HSE06 gives SnGeSe<sub>3</sub> [No. 12] a theoretical bandgap of 0.84 eV.
r2SCAN predicts that YGe<sub>3</sub>N<sub>5</sub> [No. 19] has a volume per atom of 12.9 Å3/atom.
r²SCAN+rVV10 gives AgGeSb2 [R-3m] a ΔH<sub>f</sub> of 0.20 eV atom⁻¹.
r²SCAN+rVV10 predicts that the (110) facet of TiMnOsAl [No. 216] has a surface energy γ of 2.49 J/m^2.
r²SCANh gives YCoHfN<sub>3</sub> [No. 12] a volume per atom of 11.5 Å3/atom.
r²SCAN+rVV10 predicts that MgPNS2 [I-4] has a ΔH<sub>f</sub> of -0.89 eV atom⁻¹.
r²SCAN+rVV10 predicts that ZnFe<sub>2</sub>Te<sub>4</sub> [No. 82] has a volume per atom of 29.0 Å3/atom.
a learned potential, on a structure that the potential relaxed and DFT didn't gives LiPtSb [No. 194] a volume of the MLFF-optimized structure without DFT optimization of 17.25 Å3/atom, a ΔE<sub>f</sub> with both energy and relaxation from an ML potential instead of DFT of -0.588 eV atom⁻¹ and a ΔE<sub>MLIP</sub> vs. competing phases (MLIP-relaxed, not DFT-relaxed) of 56 meV/atom.
r2SCAN gives the (210) facet of perovskite SrCoO<sub>3</sub> a work function φ of 5.02 eV.
r²SCAN+DMFT at 600 K with a fixed double counting, paramagnetic predicts that Y<sub>2</sub>Co<sub>3</sub>Al [No. 166] (double counting: fixed, bands: r2scan, kelvin: 600) has a PM-state E<sub>gap</sub> (DMFT) of 0.0 eV, a DMFT mass renormalization of 1.48, a γ<sub>DMFT</sub> per f.u. of 23.8 mJ/(mol K²), a largest persistent on-site moment along one axis in the paramagnetic DMFT solution of 0.39 μB and a largest equal-time local moment along one axis in DMFT of 1.46 μB.
HSE06 gives GeSb2S4 [R-3m] a theoretical lowest direct bandgap of 0.79 eV.
r2SCAN predicts that ScBe4C2N [R3m] has a modulus of elasticity in shear of 198 GPa and an E of 448 GPa.